* SrEu(CN2)Br2 (space group Cm): r²SCAN average Bader volume of Sr 18.8 Å3, average Bader volume of Eu 20.6 Å3, average Bader volume of C 6.6 Å3, average Bader volume of N 18.3 Å3, average Bader volume of Br 37.7 Å3
* NiIr2O6 (space group P321): r2SCAN+U average Bader volume of Ni 7.6 Å3, average Bader volume of Ir 11.4 Å3, average Bader volume of O 10.1 Å3